r²SCAN+rVV10 predicts that TlFeS2 [I-4m2] has an electron effective mass of 1.63 mₑ.
r2SCAN predicts that langasite-type BNGS has a net spin moment of 0.00 μB per atom.
a learned potential, in random cells that it relaxed and DFT didn't gives LiBaAuSb2 [P4/nmm, No. 129] (pair: Au Li) an energy of atomic ordering from a machine-learning force field (MLFF) of -33 meV per atom.
r²SCAN+rVV10 with independent particles and HSE06's gap predicts that Ga<sub>4</sub>SeS<sub>3</sub> [P3m1] has an electronic contribution to the relative permittivity at the independent-particle level of 6.41, a polarization anisotropy of the absorption onset of 1.12 eV and a photovoltaic efficiency limit for an absorber thickness of 500 nm of 7.9 %.
GW (G0W0 from r²SCAN) predicts that cesium tetrachlorogallate [I4<sub>1</sub>/a] (start: r²SCAN) has a theoretical bandgap energy of 8.02 eV.
LDA predicts that LiGdCl<sub>4</sub> [I4<sub>1</sub>/a] has an inverse absorption coefficient α⁻¹ at 30.4 nm from time-dependent density functional theory of 59.8 nm, an inverse absorption coefficient α⁻¹ at 58.4 nm from time-dependent density functional theory of 11.3 nm, a 30.4 nm reflectivity calculated with time-dependent DFT of 0.49 %, a 58.4 nm reflectivity calculated with time-dependent DFT of 8.5 % and an absorption length ratio L<sub>abs</sub>(30.4 nm)/L<sub>abs</sub>(58.4 nm) of 5.3.
PBEsol gives Na<sub>4</sub>PtAu [I422] a net spin moment of 0.00 μB per atom.
Boltzmann equation in PET-MAD, on a structure that the potential relaxed and DFT didn't predicts that HgCdSn<sub>2</sub>O<sub>6</sub> [Pmn2<sub>1</sub>] (temperature: 300) has a Tr(κ<sub>L</sub>)/3 at room temperature (BTE, ML interatomic potential) of 2.76 W/m-K, a lattice contribution to the thermal conductivity at room temperature, maximum over all directions (Boltzmann transport, machine-learnt potential) of 2.96 W/m-K, a Boltzmann-transport lattice thermal conductivity κ<sub>l</sub> along the poorest-conducting direction at room temperature from a machine-learned force field of 2.51 W/m-K, a ratio of maximum to minimum directional lattice thermal conductivity at room temperature from the Boltzmann transport equation with a machine learning interatomic potential of 1.18, an average isotopically pure lattice thermal conductivity at room temperature (BTE, machine-learning potential) of 2.77 W/m-K and an average phonon linewidth-to-frequency ratio at room temperature from the Boltzmann transport equation with a machine-learned interatomic potential of 3.7 %.
r²SCAN, of the electrons alone, at long wavelengths predicts that LiPaP<sub>2</sub> [P2<sub>1</sub>/c] has a Δn of 0.376 and a RI of 4.729.
r2SCAN gives HoScB<sub>4</sub> [P6/mmm] an electrical resistivity due to phonon scattering at room temperature in the direction of highest conductivity, calculated with r²SCAN of 11.44 micro-ohm cm.
r2SCAN predicts that RbBe<sub>2</sub>F<sub>5</sub> [P31m] has a mass density of 3.05 g/cm^3, an energy relative to competing phases of 14 meV per atom and a cohesive energy per atom of 5.01 eV atom⁻¹.
HSE06 predicts that LiCu<sub>2</sub>VS<sub>4</sub> [P-42m] has a theoretical min. direct gap of 2.11 eV.
r²SCAN+rVV10 predicts that indium fluoride [R-3c] has a ΔE<sub>f</sub> of -2.83 eV atom⁻¹. Measurements on InF3 (R-3c) find a formation enthalpy of -1189 kJ/mol.
r²SCAN+rVV10 gives RhPoBr [C2/m] a mean atomic volume of 25.9 Å3/atom.
r²SCAN+D4 gives NbO<sub>2</sub>Cl<sub>2</sub> [P-1] a mass density of 3.47 g/cm^3 and an energy relative to competing phases of 25 meV per atom.
r2SCAN predicts that cadmium azide [R-3m] (remark: without LO-TO splitting) has a maximum zone-center phonon frequency (no LO-TO splitting) of 2220 cm^-1.
DD-r²SCANH with spin-orbit coupling gives GaAl<sub>3</sub>O<sub>6</sub> [R3] a DD-r2SCANH minimum direct gap minus fundamental gap of 0.06 eV.
r²SCAN, for the best-conducting or the mean polarisation gives MgPd2Sn [I4/mmm] (remark: above a zero of ε1 at 2.62 eV that is too damped to count) a ħω_p of the lowest plasmon (most conductive polarisation or polarisation average) of 15.02 eV.
optB86b-vdW gives Ca<sub>4</sub>Bi<sub>2</sub>Te<sub>3</sub>Cl<sub>2</sub> [P-3m1] a ΔE<sub>f</sub> of -1.61 eV atom⁻¹.
r2SCAN gives Fr2PoO3 [P21/c] a bulk modulus B of 19 GPa, a shear modulus G of 8 GPa and a Young modulus of 22 GPa.
r2SCAN gives NaSmMnO<sub>4</sub> [I4mm] (remark: 4f levels left out) a theoretical bandgap energy of 1.36 eV.
r2SCAN predicts that Mg<sub>3</sub>Pt<sub>4</sub>Sb<sub>4</sub> [P-43m] has a theoretical bandgap energy of 0.00 eV.
HSE06 gives SrMg<sub>5</sub>SbAs<sub>3</sub> [P3m1] a theoretical bandgap energy of 1.24 eV.
r2SCAN predicts that potassium difluoroiodate [Pca2<sub>1</sub>] has a theoretical min. direct gap of 4.77 eV.
r2SCAN predicts that K2TlClF4 [P4/mmm] has a mass density of 4.61 g/cm^3, an energy relative to competing phases of 49 meV per atom and a cohesive energy per atom of 3.42 eV atom⁻¹.
r²SCAN, for the best-conducting or the mean polarisation gives Pd<sub>6</sub>SbTe<sub>2</sub> [I4mm] (remark: above a zero of ε1 at 3.10 eV that is too damped to count) a ħω_p of the lowest plasmon (most conductive polarisation or polarisation average) of 14.60 eV.
r²SCAN with independent particles and HSE06's gap, where absorption reaches 1 per μm predicts that calcium nitride bromide [R-3m] has an E(α = 1 μm⁻¹) of 3.57 eV.
an independent-particle absorption spectrum (r²SCAN, shifted to HSE06's gap) gives Sn<sub>3</sub>GeTeS<sub>3</sub> [Pmn2<sub>1</sub>] an electronic contribution to the relative permittivity at the independent-particle level of 12.07, an IPA birefringence Δn(0) in the static limit of 0.221, an index of refraction n(λ → ∞) at the independent-particle level of 3.47, a polarization anisotropy of the absorption onset of 0.37 eV and a theoretical absorption onset relative to the band gap of 0.33 eV.
r2SCAN gives RhSn<sub>4</sub> [P3<sub>1</sub>21] a width of the photon-energy range with indefinite permittivity of 0.00 eV, a C* of 2, a CIELAB L* of 84, a color coordinate a* of 1, a CIE 1976 colour parameter b* of 1 and a smallest eigenvalue of the plasma frequency tensor of 1.89 eV.
r²SCAN+rVV10 gives MoP2H [R-3m] a lowest optical phonon frequency at Γ of 68 cm^-1 and a highest Γ-point phonon frequency including LO–TO splitting of 2387 cm^-1.
r2SCAN predicts that YCu<sub>2</sub>Be<sub>2</sub>Al [Cmmm] has an electrical resistivity due to phonon scattering at room temperature in the direction of highest conductivity, calculated with r²SCAN of 13.07 micro-ohm cm, a r2SCAN electrical resistivity anisotropy ratio (max/min) of 1.21, an electrical resistivity due to phonon scattering at 77 K, calculated with Ziman's formula and the r2SCAN functional of 1.78 micro-ohm cm, a temperature coefficient of the phonon-limited resistivity at room temperature in r2SCAN of 0.398 % per K, a Drude relaxation time at room temperature (r2SCAN) of 11.2 fs and a ħω_p (r²SCAN) of 5.61 eV.
r²SCAN+rVV10 gives KH<sub>4</sub>ClF<sub>4</sub> [P4/nbm] a ΔE<sub>f</sub> of -1.81 eV atom⁻¹.